crystal & space group & theory & result \\
\hline
orthorhombic InSr & Cmcm, orthorhombic & DFT-r2SCAN & permittivity at 633 nm (ε1) -5.2; permittivity at 633 nm (ε2) 16 \\
monoclinic Pu$_{2}$Rb$_{2}$Te$_{6}$Zr & C2/m, monoclinic & r2SCAN+rVV10 & quadrupole coupling size (Zr) 5.26 MHz; highest NQR line (Zr) 1.41 MHz \\
cubic Ba$_{4}$Bi$_{3}$LaO$_{12}$ & Im$\bar{3}$m, cubic & DFT-r2SCAN & formation energy -2.23 eV/atom \\
hexagonal BaPd$_{5}$ & P6/mmm, hexagonal & DFT-r2SCAN & mean Bader basin volume (Ba) 23.6 Å³; mean Bader basin volume (Pd) 18.5 Å³ \\